Calculated properties

formula & space group & case & theory & remark & result \\
\hline
PtTa2Te5Se & Cm & - & rVV10 & - & formation enthalpy -0.30 eV per atom \\
Fe-langasite Sr3Fe3Si2NbO14 & - & spins parallel & DD-RSH-CAM & - & net magnetization 0.65 Bohr magnetons per atom \\
Cd6SnS3Se4 & Cm & -2% biaxial strain in the (001) plane & PBEsol & - & near-Fermi-level density of states (DOS, window half-width ≈ 0.4 eV) 0.082 states/eV per atom; strain energy per atom 6.934 meV per atom; average in-plane stress (tensile positive) -2.456 GPa \\
Ca2LaAuSe4 & Cmmm & - & r2SCAN & - & theoretical band gap 1.14 eV \\
LiCaCl3 & Cmc2_1 & +3.38% shear strain between [001] and [010] & PET-MAD-S 1.6+D3(BJ) (machine-learned potential) & - & strain energy per atom 1.142 meV per atom; σ_shear 0.500 GPa \\
Ni3In2Sn3 & R-3m & - & WC & - & near-Fermi-level density of states (DOS, window half-width ≈ 0.2 eV) 0.562 states/eV per atom \\
Eu2MgH6 & P-3m1 & - & r2SCAN & - & formation enthalpy -0.56 eV per atom \\
InGa2B2Bi5 & R3m & - & MACE-MPA-0 (machine-learned potential) & - & bulk modulus K 43 GPa \\
Cs2RbVF6 & P-1 & - & PBE+U & - & net magnetization 0.20 Bohr magnetons per atom \\
PdPtNi2Si4 & P1 & P1 order with 67% unlike pairs & BEEF-vdW & doubtful: it includes the strain energy of another functional's geometry & formation enthalpy -0.47 eV per atom \\
PdNi2 & P-3m1 & - & EAM (force field) & without LO-TO splitting & maximum zone-center phonon frequency (no LO-TO splitting) 259 cm⁻¹ \\
Pd3NiSn2Sb6 & R-3 & - & optB88-vdW & - & near-Fermi-level density of states (DOS, window half-width ≈ 0.4 eV) 0.433 states/eV per atom \\
FeRuZn6 & Cmcm & +2.25% shear strain between [010] and [001] & SevenNet-0 (machine-learned potential) & - & strain energy per atom 0.600 meV per atom; σ_shear 0.625 GPa \\
C7H13ClN2O5 & P2_1/c & - & HSE06+D3(BJ) & - & average electron effective mass 3.30 m_e \\
La2Rh2PdSn3 & Amm2 & - & SevenNet-l3i5 (machine-learned potential) & - & volume 23.8 Å3/atom \\
Fe5Ge2 & Ibam & +2% biaxial strain in the (001) plane & HSE06 & - & net magnetization 1.96 Bohr magnetons per atom \\
SrCr2O5 & P2_1/m & - & HSE06 & - & average electron effective mass 3.55 m_e \\
W2Mo2S5Te3 & P3m1 & -2.4% uniaxial strain along [11-20] & BEEF-vdW & - & strain energy per atom 7.032 meV per atom; σ (uniaxial, tension positive) -4.339 GPa \\
W2Ru7Co & P3m1 & - & PET-OMat-S (machine-learned potential) & - & G_VRH 119.8 GPa; Hill Young's modulus EH 312.6 GPa; elastic constant C11 425.3 GPa; elastic constant C12 201.8 GPa; elastic constant C13 168.2 GPa; elastic constant C33 481.2 GPa \\
V3IrN & Pm-3m & on the lattice of Fe3IrN & PBEsol & - & near-Fermi-level density of states (DOS, window half-width ≈ 0.2 eV) 0.705 states/eV per atom \\
Ti3Co4Ag & R-3m & - & r2SCAN & - & formation enthalpy -0.14 eV per atom \\
Ti5Ge3Se & P6_3/mcm & - & MACE-MPA-0 (machine-learned potential) & - & elastic constant C44 74.02 GPa; Hill-averaged Poisson ratio 0.290; polycrystalline longitudinal sound velocity 6.466 km s⁻¹; speed of sound (shear waves, polycrystal) 3.515 km s⁻¹; Debye temperature derived from elastic moduli 461.8 K \\
Cu4SiGeTe6 & Cm & -2.4% biaxial strain in the (100) plane & HSE12s & - & near-Fermi-level density of states (DOS, window half-width ≈ 0.4 eV) 0.092 states/eV per atom; strain energy per atom 10.86 meV per atom; average in-plane stress (tensile positive) -2.763 GPa \\
Cd2SnO4 & Fddd & - & PBEsol & - & threshold energy for strong absorption (10 per micrometer) 2.175 eV; optical reflectance for 589 nm light 17.51 %; 589 nm refractive index 2.336; extinction coefficient at 589 nm 0.447; 193 nm refractive index 2.093; extinction coefficient at 193 nm 1.032 \\